Calculated properties

harmonic transition-state theory on rev-vdW-DF2 predicts that the reaction (Cp)* → cyclo[CCHCHCHCH]* + H* on Ni/Si-terminated NiSi(111) (remark: this method missed its lab check on barriers) has a log10(k1/s⁻¹), forward step, T = 200 °C of -2.6, a log10(k1/s⁻¹), forward step, T = 300 °C of 0.2, a log10(k1/s⁻¹), forward step, T = 400 °C of 2.2 and a 300 °C reverse rate constant per site at unit coverages, log10(k/s⁻¹) of 1.6.

harmonic transition-state theory on r2SCAN+rVV10//rev-vdW-DF2 gives the reaction Ir(MeCp)(chd)* → Ir(MeCp)* + chd* on Ir(111) (chd: 1,3-cyclohexadiene) (remark: the same calculation in rev-vdW-DF2 missed its lab check on barriers; the path may rise further; only an estimate, as no saddle converged) a log10(k1/s⁻¹), forward step, T = 200 °C of -1.7, a log10(k1/s⁻¹), forward step, T = 300 °C of 1.0, a log10(k1/s⁻¹), forward step, T = 400 °C of 3.0, a 300 °C reverse rate constant per site at unit coverages, log10(k/s⁻¹) of -28.8 and a common logarithm of the reaction probability per molecule striking the surface from the gas at 300 °C of -3.6.

harmonic transition-state theory on rev-vdW-DF2 gives the reaction CCHCHCHCCHCHC* → CCHCHCHC* + CHCHC* on Rh(111) precovered with 3.0 I per nm² (1.01 nm² cell) (remark: this method missed its lab check on clean surfaces' barriers) a log10(k1/s⁻¹), forward step, T = 200 °C of 2.0, a log10(k1/s⁻¹), forward step, T = 300 °C of 4.1, a log10(k1/s⁻¹), forward step, T = 400 °C of 5.6 and a 300 °C reverse rate constant per site at unit coverages, log10(k/s⁻¹) of -0.3.

harmonic transition-state theory on RPBE//rev-vdW-DF2 predicts that the bond scission of adsorbed Ta(CH3)Br4 that gives TaBr4* and CH3* on the Al-terminated (110) surface of Al3Ta has a log10(k1/s⁻¹), forward step, T = 200 °C of 8.6, a log10(k1/s⁻¹), forward step, T = 300 °C of 9.3, a log10(k1/s⁻¹), forward step, T = 400 °C of 9.7 and a 300 °C reverse rate constant per site at unit coverages, log10(k/s⁻¹) of -0.5.

harmonic transition-state theory on RPBE//rev-vdW-DF2 gives Ta(NH2)F2_ad + H_ad → Ta(NH2)F_ad + HF_ad on TaN(10-11) (ε phase, N-terminated) (remark: freeing the products takes more than this barrier; a reactant or product has no intact minimum) a log10 k_fwd (s⁻¹ per site, unit coverages) at 200 °C of -13.6, a log10 k_fwd (s⁻¹ per site, unit coverages) at 300 °C of -8.8 and a log10 k_fwd (s⁻¹ per site, unit coverages) at 400 °C of -5.5.

harmonic transition-state theory on RPBE//rev-vdW-DF2 predicts that the reaction Ru(hfac)(CO)2* → Ru(CO)2* + hfac* on Ru(0001) (hfac: hexafluoroacetylacetonate) (remark: the saddle has no imaginary mode on a rigid slab; the barrier may be too low, as DFT didn't follow the whole path) has a log10(k1/s⁻¹), forward step, T = 200 °C of 7.4, a log10(k1/s⁻¹), forward step, T = 300 °C of 8.4, a log10(k1/s⁻¹), forward step, T = 400 °C of 9.1 and a 300 °C reverse rate constant per site at unit coverages, log10(k/s⁻¹) of 9.6.

harmonic transition-state theory on r2SCAN+rVV10//rev-vdW-DF2 predicts that the reaction CH3F* → CH3* + F* on Si-terminated TaSi2(10-12) (remark: the same calculation in rev-vdW-DF2 missed its lab check on barriers) has a log10(k1/s⁻¹), forward step, T = 200 °C of 4.7, a log10(k1/s⁻¹), forward step, T = 300 °C of 6.0, a log10(k1/s⁻¹), forward step, T = 400 °C of 6.9, a 300 °C reverse rate constant per site at unit coverages, log10(k/s⁻¹) of -12.4 and a common logarithm of the reaction probability per molecule striking the surface from the gas at 300 °C of -6.1.

harmonic transition-state theory on RPBE//rev-vdW-DF2 gives the reaction Ti(N(CH3)2)2(HCl)(NH)Cl* → Ti(N(CH3)2)2(NH)Cl* + HCl* on N/Ti-terminated TiN(100) (remark: freeing the products takes more than this barrier; only an estimate, as no saddle converged; a reactant or product has no intact minimum) a log10(k1/s⁻¹), forward step, T = 200 °C of 13.0, a log10(k1/s⁻¹), forward step, T = 300 °C of 13.1 and a log10(k1/s⁻¹), forward step, T = 400 °C of 13.1.

harmonic transition-state theory on r2SCAN+rVV10//rev-vdW-DF2 gives adsorbed AlH(CH3)2I + adsorbed Cu → adsorbed Al(CH3)2I + adsorbed CuH on Al-terminated θ-CuAl2(001) (remark: the same calculation in rev-vdW-DF2 missed its lab check on barriers; the surface itself rearranges; only an estimate, as no saddle converged) a log10 k_fwd (s⁻¹ per site, unit coverages) at 200 °C of 4.7, a log10 k_fwd (s⁻¹ per site, unit coverages) at 300 °C of 5.9 and a log10 k_fwd (s⁻¹ per site, unit coverages) at 400 °C of 6.7.

harmonic transition-state theory on RPBE//rev-vdW-DF2 predicts that the reaction of adsorbed MoCl5 with adsorbed Si to give adsorbed MoCl4 and adsorbed SiCl on Mo(110) pre-covered with 10.7 Si atoms per nm² (surface cell area 1.12 nm²) (remark: an adsorbed state may be short-lived; it may split as it lands; the saddle has no imaginary mode on a rigid slab; the barrier may be too low, as DFT didn't follow the whole path; DFT didn't follow the whole path; may be too fast, as any rise to the separated fragments isn't counted) has a log10 k_fwd (s⁻¹ per site, unit coverages) at 200 °C of 2.3, a log10 k_fwd (s⁻¹ per site, unit coverages) at 300 °C of 3.9 and a log10 k_fwd (s⁻¹ per site, unit coverages) at 400 °C of 5.0.

harmonic transition-state theory on optB88-vdW//rev-vdW-DF2 gives loss of one F atom from adsorbed AlHF2 to the surface, forming AlHF* and F*, on Al-terminated RuAl(100) (remark: the same calculation in rev-vdW-DF2 missed its lab check on barriers) a log10(k1/s⁻¹), forward step, T = 200 °C of 3.4, a log10(k1/s⁻¹), forward step, T = 300 °C of 5.1, a log10(k1/s⁻¹), forward step, T = 400 °C of 6.3, a 300 °C reverse rate constant per site at unit coverages, log10(k/s⁻¹) of 8.6 and a common logarithm of the reaction probability per molecule striking the surface from the gas at 300 °C of 0.0.

harmonic transition-state theory on RPBE//rev-vdW-DF2 gives the cleavage of adsorbed SiHOCH(CH2N(CH3)2)(CH3) into surface-bound 1-dimethylamino-2-propoxide and SiH on the nickel-terminated (100) face of delta-Ni2Si (axes chosen so that b < a < c) (dmap: 1-dimethylamino-2-propoxide) a log10(k1/s⁻¹), forward step, T = 200 °C of 0.5, a log10(k1/s⁻¹), forward step, T = 300 °C of 2.6, a log10(k1/s⁻¹), forward step, T = 400 °C of 4.0 and a 300 °C reverse rate constant per site at unit coverages, log10(k/s⁻¹) of 4.5.